Q: What does r²SCAN give for a neutral missing N atom (v(N)) in HfZr2CN2 (space group Immm) (periodic cell with 30 atoms)?
A: The density of electronic states g(E) within roughly 0.4 eV on either side of the Fermi level is 0.258 states/eV per atom.

Task: estimate the HSE result for a sheet of Mo2WTe6.
Answer: calculated band-gap energy 1.64 eV

Q: What does GGA-PBEsol give for a neutral missing Si atom (v(Si)) in ZrSiC2 (space group R3m) (periodic cell with 28 atoms)?
A: The mean radial displacement of the defect's first coordination shell (positive outward) is 0.466 Å and the maximum host-atom displacement is 0.561 Å.

Q: What does GGA-PBE give for the (11-20) surface of TaNbCN (space group R3m) (9.4 Å film)?
A: The density of electronic states g(E) within roughly 0.2 eV on either side of the Fermi level is 0.456 states/eV per atom.

Task: estimate the MACE-MPA-0+D3(BJ) (machine-learned potential) result for ordered Ge0.5Si0.5O2 (space group Pc).
Answer: E_f -2.40 eV per atom

Task: estimate the GGA-PBE result for ordered InP0.5Sb0.5 (space group P3m1).
Answer: a 4.425 Å, lattice constant c 7.308 Å, crystal density 5.123 g/cm^3, mean NN distance 2.654 Å and minimum interatomic distance 2.583 Å

Task: estimate the PET-OMat-S (machine-learned potential) result for D019 Mg3Sn.
Answer: C44 11.37 GPa, Poisson's ratio (Voigt–Reuss–Hill average) 0.347, isotropic aggregate V_P 4.152 km s⁻¹, polycrystalline shear wave velocity 2.010 km s⁻¹ and θ_D from the mean sound velocity 237.6 K

Q: What does r²SCAN give for ScAgSn (space group P31m)?
A: The density of electronic states g(E) within roughly 0.4 eV on either side of the Fermi level is 0.255 states/eV per atom.